First-principles data

Crystal; Space group; Case; Functional; Nitrogen-14 hyperfine interaction tensor eigenvalue closest to zero [MHz]; ¹⁴N A-tensor eigenvalue of intermediate magnitude [MHz]; A(¹⁴N) principal value (largest in magnitude) [MHz]; Core-polarization contribution to the ¹⁴N isotropic hyperfine coupling constant [MHz]
wurtzite AlN; P63mc; Zr on Al's site next to a vacancy of Al, charge -1, spin 1/2, about C1 symmetry, nucleus: N with 4 Al at 1.89 to 1.90 Å, 2.89 Å from the atom with the most spin, the lower in isotropic coupling's size of 2 such; HSE06; 2.17; 2.17; 8.09; -1.78